Task: estimate the PBEsol result for Si3Ge5 (P-43m).
Answer: crystal density 4.257 g cm⁻³, average nearest-neighbour interatomic distance 2.415 Å, a-axis length 5.588 Å, mean nearest-neighbour (NN) distance of silicon for a coordination number of 4 2.411 Å and mean nearest-neighbour (NN) distance of germanium for a coordination number of 4 2.425 Å

Task: estimate the r2SCAN result for the (100) facet of Ru-Cu-Al compound RuCuAl4 (#97) (5.9 Å thin film).
Answer: E_vac − EF 4.37 eV

Task: estimate the PBEsol result for a neutral O monovacancy in titanium oxide (TiO2) (#181) (27-atom simulation cell).
Answer: average outward relaxation of the first-neighbor shell around the defect -0.163 Å and maximum host-atom displacement Δr_max 0.343 Å

Task: estimate the PW91 result for the (100) surface of FeB-type HfSi (Pnma) (13.8 Å film) (remark: doubtful: it includes the strain energy of another functional's geometry).
Answer: E_surf 2.39 J m⁻²